Within r2SCAN-D4//ωB97X-D3(BJ), the gas-phase dissociative electron attachment e⁻ + Se(NEtMe)(OH) → Se(OH)⁻ + NEtMe (remark: not checked against measurements) is found to have a thermochemical threshold energy at 0 K of 0.38 eV.
Within B2GP-PLYP-D3(BJ)//ωB97X-D3(BJ), the gas-phase dissociative electron attachment e⁻ + AlMe(OAc) → AlMe + OAc⁻ (remark: not checked against measurements) is found to have a thermochemical threshold energy at 0 K of 1.03 eV.
Within ωB97M-V//ωB97X-D3(BJ), the gas-phase ion-pair formation e⁻ + GaMe(NHtBu) → GaMe⁺ + NHtBu⁻ + e⁻ (remark: not checked against measurements) is found to have a thermochemical threshold energy at 0 K of 8.87 eV.
Within r2SCAN-D4//ωB97X-D3(BJ), the gas-phase dissociative electron attachment e⁻ + CH2OMe → CH3OCH⁻ + H (parent molecule: methoxymethyl radical) (remark: not checked against measurements) is found to have a thermochemical threshold energy at 0 K of 3.72 eV.
the gas-phase dissociative electron attachment e⁻ + GaMe2(SMe) → GaMe(SMe) + CH3⁻ was studied in r2SCAN-D4//ωB97X-D3(BJ) (remark: not checked against measurements), where its thermochemical threshold energy at 0 K equals 3.05 eV.
e + GaH$_{3}$(CO) → H + GaH$_{2}$(CO)+ + 2e (dissociative ionization, gas phase) was studied in CCSD(T)//ωB97X-D3(BJ) (remark: not checked against measurements), where its thermochemical threshold energy at 0 K equals 9.98 eV.
Within r2SCAN-D4//ωB97X-D3(BJ), gas-phase negative ion formation via e⁻ + AlHF → AlF + H⁻ (remark: not checked against measurements) is found to have a thermochemical threshold energy at 0 K of 0.96 eV.
the gas-phase dissociative ionization e⁻ + SiHEt3 → SiEt3 + H⁺ + 2 e⁻ was studied in PBE0-D3(BJ)//ωB97X-D3(BJ) (remark: not checked against measurements), where its thermochemical threshold energy at 0 K equals 17.42 eV.
Within PBE0-D3(BJ)//ωB97X-D3(BJ), the gas-phase dissociative ionization e⁻ + AlH2(tBu) → AlH(tBu)⁺ + H + 2 e⁻ (remark: not checked against measurements) is found to have a thermochemical threshold energy at 0 K of 9.79 eV.
Within ωB97M-V//ωB97X-D3(BJ), gas-phase negative ion formation via e⁻ + C$_{2}$F$_{5}$CH$_{2}$OH → CF$_{3}$CFCH$_{2}$OH + F⁻ (parent molecule: 2,2,3,3,3-pentafluoro-1-propanol) (remark: not checked against measurements) is found to have a thermochemical threshold energy at 0 K of 1.73 eV.
the gas-phase dissociative electron attachment e⁻ + SbH2(NEtMe) → SbH2⁻ + NEtMe was studied in B2GP-PLYP-D3(BJ)//ωB97X-D3(BJ) (remark: not checked against measurements), where its thermochemical threshold energy at 0 K equals 0.78 eV.
Within r2SCAN-D4//ωB97X-D3(BJ), the gas-phase dissociative ionization e⁻ + BiPh → Bi + Ph⁺ + 2 e⁻ (remark: not checked against measurements) is found to have a thermochemical threshold energy at 0 K of 10.38 eV.
Within ωB97M-V//ωB97X-D3(BJ), the La(SiH$_{3}$)Cl⁻ + Cl dissociation channel of electron attachment to an isolated La(SiH$_{3}$)Cl$_{2}$ molecule (remark: not checked against measurements) is found to have a thermochemical threshold energy at 0 K of 4.06 eV.
the gas-phase ion-pair formation e⁻ + ZnEt(OEt) → ZnEt⁺ + OEt⁻ + e⁻ was studied in PBE0-D3(BJ)//ωB97X-D3(BJ) (remark: not checked against measurements), where its thermochemical threshold energy at 0 K equals 8.97 eV.
Within ωB97M-V//ωB97X-D3(BJ), the gas-phase dissociative ionization e⁻ + BBr3(py) → BBr3 + pyridine⁺ + 2 e⁻ (py: pyridine) (remark: not checked against measurements) is found to have a thermochemical threshold energy at 0 K of 10.37 eV.
Within r2SCAN-D4//ωB97X-D3(BJ), the gas-phase dissociative ionization e⁻ + AlCl(AsH3) → Al(AsH3)⁺ + Cl + 2 e⁻ (remark: not checked against measurements) is found to have a thermochemical threshold energy at 0 K of 10.57 eV.